{"compound": "tetragonal Cu5Sn2", "space_group": "P4/mmm", "method": "HSE06", "remark": "doubtful: it includes the strain energy of another functional's geometry", "formation energy per atom [eV/atom]": 0.1}
{"compound": "rhombohedral Ge3Lu4O14Si", "space_group": "R-3m", "method": "PBEsol", "formation energy per atom [eV/atom]": -2.8}